Calculated properties

## amorphous oxide with a metal composition of In:Ga:Zn = 1:3:6, O atom (neighbours Zn at 1.93 Å (which has 4 O), Zn at 2.03 Å (4 O), In at 2.17 Å (5 O), In at 2.29 Å (4 O); 2.9 Å from the defect) at an O vacancy (charge +1; the missing O was bonded to 1 In and 2 Zn; nearest metals In at 2.0 Å, Zn at 2.5 Å, Zn at 2.9 Å, Zn at 2.9 Å and Zn at 3.0 Å)
LAK on r²SCAN geometries results
remark: not checked against measurements; a learned potential made the glass; it may ionize in a larger cell; this form is never the stable one in HSE06
¹⁷O a_iso: -78.9 MHz
principal ¹⁷O HFCC (smallest in magnitude): -72.2 MHz
¹⁷O hyperfine coupling Ayy (intermediate-magnitude principal value): -72.8 MHz
oxygen-17 principal hyperfine parameter A of largest magnitude: -91.7 MHz

## Ni(Me-amd)2 adsorbed on Ni-terminated δ-Ni2Si(100) (axes b < a < c), Me-amd: N,N'-dimethylacetamidinate
r²SCAN+rVV10//rev-vdW-DF2 results
remark: the same calculation in rev-vdW-DF2 missed its lab check on binding energies
ΔG of adsorption at 200 °C and a pressure of 10 Pa, harmonic adsorbate model: -2.88 eV
ΔG of adsorption at 300 °C and a pressure of 10 Pa, harmonic adsorbate model: -2.52 eV
ΔG of adsorption at 400 °C and a pressure of 10 Pa, harmonic adsorbate model: -2.17 eV

## Al₂O₃/As-terminated In₀.₅Ga₀.₅As(001), In atom (bonded to 4 As at 2.61 to 2.62 Å; 8.4 Å into the In0.5Ga0.5As from the interface) in a stack
HSE06 results
remark: one small model of the interface; the alloy is an ordered stand-in
net charge on In from ground-state IAO population analysis: 0.24 e

## zinc-blende GaAs (space group F-43m), Sn on Ga's site
DD-RSH-CAM results
minimum Sn–As interatomic distance in charge state +1: 2.57 Å
off-center displacement of Sn (charge state +1): 0.03 Å

## rutile SnO₂ (space group P4₂/mnm, No. 136), tin-site magnesium (Mg_Sn), charge +1, spin 3/2, about Cs symmetry, nucleus: O with 2 Sn at 2.16 to 2.18 Å and 1 Mg at 2.22 Å, with the most spin, mean of 3 alike
r²SCAN on HSE06 geometries results
remark: a lower, rearranged state exists; the ground state is unsure
oxygen-17 quadrupole coupling constant (QCC): -12.0 MHz
atomic spin population (Voronoi partitioning): 0.825 electrons

## amorphous HfO2 with 6.7 F per nm², reaction aniline → NHPh* + H* (by N-H scission), 1.19 nm² cell
rev-vdW-DF2//r²SCAN+rVV10 results
remark: r2SCAN+rVV10 missed its lab check on barriers; includes a rearrangement of the surface; one patch of a glass that a learned potential made; the slab has a lower form
Ea from the adsorbed state: 1.26 eV

## gas-phase ion-pair formation e⁻ + SnMe2(NH2) → SnMe(NH2)⁺ + CH3⁻ + e⁻
PBE0-D3(BJ)//ωB97X-D3(BJ) results
remark: not checked against measurements
thermochemical threshold at 0 K: 9.25 eV

## InGaZnO₄ with an amorphous structure, Ga atom (with a share of the trapped electrons; neighbours O at 1.90, 1.92 and 1.94 Å; nearest metal Zn at 2.59 Å; 3.98 Å from the defect) at an O vacancy holding one H (charge -1; as H on metal; the missing O was bonded to 1 In, 2 Ga and 1 Zn; nearest metals Ga at 1.8 Å, Ga at 2.1 Å, In at 2.3 Å, Zn at 2.4 Å and In at 3.7 Å)
r²SCAN ΔSCF results
remark: not checked against measurements; a learned potential made the glass; metals trap two of the electrons, and in HSE06 such forms are almost never as stable as charge +1; without the cell's charged background, about 0.2 eV higher per unit of positive charge
Ga 2p XPS binding energy shift vs. the mean over Ga atoms in the defect-free film: -0.47 eV

## SiO₂(101) (α-cristobalite, 4.9 single silanols/nm²), reaction O-SiH3* + NH2 → O-SiH2* + NH3 (hydrogen abstraction by a radical; following O-H* + SiH3(NiPr2) → O-SiH3* + HNiPr2; the grafted Si is bonded to one O of the surface), 1.63 nm² surface cell
transition-state theory on rev-vdW-DF2//r²SCAN+rVV10 results
remark: not checked against measurements; depends by tenths of an eV on whether the radical is hydrogen-bonded; depends on whether the radical takes a hydrogen bond
log_10 r for barrier crossing from the gas phase (r in s⁻¹ per unoccupied site, p = 1 Torr, T = 300 °C): 4.9
log_10 r for barrier crossing from the gas phase (r in s⁻¹ per unoccupied site, p = 1 Torr, T = 400 °C): 4.5
log_10 k(100 °C) for barrier crossing by the adsorbed reactant (k in s⁻¹): 10.7
log_10 k(200 °C) for barrier crossing by the adsorbed reactant (k in s⁻¹): 10.8
log_10 k(300 °C) for barrier crossing by the adsorbed reactant (k in s⁻¹): 10.8
log_10 k(400 °C) for barrier crossing by the adsorbed reactant (k in s⁻¹): 10.9

## gaseous CoO(OH), name: hydroxooxocobalt
binary-encounter-Bethe (BEB) theory on Hartree-Fock orbitals with an ωB97M-V threshold results
remark: not checked against measurements; its ionization threshold is unsure; Hartree-Fock's electronic state may differ from DFT's
total electron-impact ionization cross section at the peak: 5.93 Å²
electron energy at the ionization cross section maximum: 108 eV

## AlHMe2 adsorbed on Si(100)-(2×1), with one Cl on each dimer atom, intact molecule, surface coverage 0.85 nm^-2
RPBE-D3//r²SCAN+rVV10 results
remark: not checked against measurements; counts from the monomer, though the vapour can be largely dimers; at best metastable, as a reacted form is lower in r2SCAN+rVV10
adsorption energy (negative if bound): -0.24 eV

## fcc Al(111) after random deposition of 16.3 O atoms per nm² and a subsequent anneal, mean value from 2 model surfaces, 111 Å² per periodic surface cell
LAK + Boltzmann transport results
remark: the same calculation in r2SCAN missed its lab check
degree of diffuse electron scattering, 1 - p (0 when purely specular): 0.826
slope of film resistivity versus inverse thickness per surface, thick-film limit: 7.99 μΩ cm nm

## MgO, oxygen-site fluorine (F_O)
HSE06 results
remark: a further charge may be stable; this method missed its lab check
highest stable defect charge state: 1 e
lowest thermodynamically stable charge state: 0.00 e

## isolated neutral Al–W diatomic system, lowest-energy state found, with respect to the isolated atoms
scalar-relativistic ωB97M-V results
remark: not checked against measurements
two-body interaction energy at 0.6 Å separation: 755.6 eV
two-body interaction energy at 0.7 Å separation: 443.7 eV
two-body interaction energy at 0.8 Å separation: 277.0 eV

## Si(100)-(2×1) with H-Si-Si-H dimers versus OH-terminated amorphous SiO₂ (4.1 groups/nm²), initial uptake of MoO2Br2 with no inhibitor, precursor partial pressure 10 Pa
transition-state theory on HSE06-D3(BJ)//r²SCAN+rVV10 (no better than guessing on published processes) results
remark: r2SCAN+rVV10 missed its lab check on sticking probabilities; first steps on ideal surfaces, not a film's selectivity; one patch of a glass that a learned potential made; the limits are for a further step that takes 1 s or no time; the slab has a lower form; this approach missed its lab check on selectivity
lower bound of the common logarithm of the H-terminated Si to SiO₂ uptake-rate ratio at T = 250 °C: -5.6
lower bound of the common logarithm of the H-terminated Si to SiO₂ uptake-rate ratio at T = 400 °C: -4.3
lower bound of the common logarithm of the H-terminated Si to SiO₂ uptake-rate ratio at T = 550 °C: -3.7
upper bound on log10 of the ratio of the uptake rate on H-terminated Si to that on SiO₂ at 250 °C: -2.4
upper bound on log10 of the ratio of the uptake rate on H-terminated Si to that on SiO₂ at 400 °C: -1.7
upper bound on log10 of the ratio of the uptake rate on H-terminated Si to that on SiO₂ at 550 °C: -1.3

## amorphous oxide with a metal composition of In:Ga:Zn = 2:1:1, O atom (neighbours Zn at 1.95 Å (which has 4 O), Zn at 2.01 Å (4 O), In at 2.04 Å (4 O), Zn at 2.34 Å (5 O); 3.06 Å from the defect) at an O vacancy (charge 0; the missing O was bonded to 3 In and 1 Zn; nearest metals Zn at 1.7 Å, In at 2.1 Å, In at 2.1 Å, In at 2.6 Å and In at 3.5 Å)
r2SCAN results
remark: such values missed their lab check; a learned potential made the glass
¹⁷O QCC (C_Q): -2.34 MHz
ηQ: 0.49

## TiSi(210) surface reaction SiICH₃* → SiCH₃* + I* (Si-terminated slab, cell edges b < c < a)
optB88-vdW//rev-vdW-DF2 results
remark: not checked against measurements
energy change of the surface reaction, each species adsorbed on its own: 0.18 eV

## neutral loss of NH₂ on electron ionization of gaseous TaF(NH₂) (products: TaF⁺ + NH₂ + 2 e⁻)
CCSD(T)//ωB97X-D3(BJ) results
remark: not checked against measurements; a ground state's spin is unsure
thermochemical threshold at 0 K: 12.13 eV

## Cu at a Ru site of the [1̄11] Σ7 (321) symmetric tilt grain boundary in RuAl with the CsCl structure, solute replacing Ru at 2.1 Å from the GB plane, coverage of 1 atom per 1.00 nm²
r2SCAN results
remark: not checked against measurements
segregation energy relative to a substitutional site in bulk RuAl (negative = favorable segregation): -0.24 eV

## cubic Al₃Sc (space group Pm3̄m, No. 221), Co substituting for Sc at the (111) superlattice intrinsic stacking fault (SISF), fault vector 1/3[1̄1̄2]
PBEsol on r²SCAN geometries results
remark: not checked against measurements; the reference site may not be converged; the guest's magnetic state differs between sites; a lower structure may be missing; this method finds another magnetic state
E_seg at the site nearest the fault plane, negative for binding: -0.381 eV

## Si-N bond breaking in silicon nitride (modeled by the cluster SiF₃-N(SiH₃)₂) by H2O with assistance from 1,2-ethanediamine in aqueous solution, associative pathway, 3 additional explicit waters, etchant concentration 1 mol/L
LC-ωPBE-D3(BJ)/SMD//B3LYP-D4 results
remark: this method missed its lab check
G(reactant complex) − G(separated reactants) at 25 °C: 27.5 kJ mol⁻¹
relative free energy ΔG of the adduct IM1 at 25 °C (separated reactants taken as zero): -3.3 kJ mol⁻¹
free energy of intermediate 2 (an adduct) with respect to the isolated reactants at 25 °C: -56.5 kJ mol⁻¹
G_rel of TS3 (Si–O formation + H transfer, 25 °C, zero at isolated reactants): -16.0 kJ mol⁻¹
ΔG(separated reactants → adduct IM3) at 25 °C: -36.7 kJ mol⁻¹
G(TS4) − G(separated reactants) for H transfer at 25 °C: -19.7 kJ mol⁻¹

## hexagonal La₂O₃ (space group P3̄m1, No. 164), oxygen divacancy (V_O–V_O), charge -2, spin 1, on the O site with 6 La at a mean 2.73 Å and the O site with 4 La at a mean 2.39 Å, about Cs symmetry, nucleus: La with 7 O at 2.32 to 2.74 Å, 6.64 Å from the atom with the most spin, mean of 2 alike
r²SCAN on HSE06 geometries results
atomic spin population (Voronoi partitioning): 0.005 electrons

## monolayer of MoS2, with one top S in 16 missing, recoil ejection of S from the surface, sulfur at the very top of the slab, attached through 3 S–Mo bonds, recoiling perpendicularly outward, 0 K, 1.40 nm² cell
r²SCAN molecular dynamics results
remark: not checked against measurements; from the kinematics of one elastic head-on hit from behind, so not a sputtering threshold
binary-collision lower limit on the He ion energy needed for the threshold recoil: 16.3 eV
binary-collision lower limit on the Ne ion energy needed for the threshold recoil: 6.78 eV
binary-collision lower limit on the Ar ion energy needed for the threshold recoil: 6.51 eV
binary-collision lower limit on the Kr ion energy needed for the threshold recoil: 8.03 eV
binary-collision lower limit on the Xe ion energy needed for the threshold recoil: 10.2 eV
incident e⁻ energy at the onset of ejection by direct momentum transfer: 86.6 keV

## Si-O bond breaking by the HF/H₃O⁺ pair in the water-solvated Si(CH₃)₃-OSiH₃ cluster model of a low-dielectric-constant organosilicate, 1 M pre-complexed etchant, +3 explicit H2O, direct reaction, no adduct formed
ωB97M-V/SMD//B3LYP-D4 results
remark: this method missed its lab check
gas-phase electronic contribution to ΔG‡ at 25 °C: -26.2 kJ mol⁻¹
continuum solvation correction ΔΔG_solv to the free-energy barrier at 25 °C: 47.3 kJ mol⁻¹
ΔZPE term of the free-energy barrier ΔG‡ at 25 °C: 5.6 kJ mol⁻¹
thermal correction to ΔH‡ at 25 °C (ZPE not included): 1.7 kJ mol⁻¹
entropy term (-TΔS) of the free energy barrier at 25 °C: 51.0 kJ mol⁻¹